bare Cu(111), tetrakis(dimethylamido)hafnium adsorbed on a full inhibitor layer of 1-hexyne (bound by BuCCH → C6H9* + ½ H2; 6.1 per nm²), 1.48 nm² cell, gas at 10 Pa
functional: transition-state theory on r2SCAN+rVV10
remark: not checked against measurements; with estimated vibrations
log10(θ) at adsorption-desorption equilibrium for the intact molecule, 250 °C, reactions ignored: -11.6

a-Al$_{2}$O$_{3}$ (7.2 OH/nm²), trimethylamine adsorbed, 1.11 nm² cell, gas at 10 Pa
functional: transition-state theory on HSE06-D3(BJ)//r2SCAN+rVV10
remark: not checked against measurements; one patch of a glass that a learned potential made; the slab has a lower form
log10(θ) at adsorption-desorption equilibrium for the intact molecule, 250 °C, reactions ignored: -1.5

TiN(111), with a full layer of NH in the places of the next N, aniline adsorbed, 0.93 nm² cell, gas at 10 Pa
functional: transition-state theory on optB88-vdW//r2SCAN+rVV10
remark: not checked against measurements
log10(θ) at adsorption-desorption equilibrium for the intact molecule, 250 °C, reactions ignored: -6.7

β-Si$_{3}$N$_{4}$(0001) surface with 6.0 Cl atoms and 6.0 NH groups per nm², (dimethylamino)trimethylsilane adsorbed, 1.50 nm² cell, gas at 10 Pa
functional: transition-state theory on HSE06-D3(BJ)//r2SCAN+rVV10
remark: not checked against measurements
log10(θ) at adsorption-desorption equilibrium for the intact molecule, 250 °C, reactions ignored: -8.4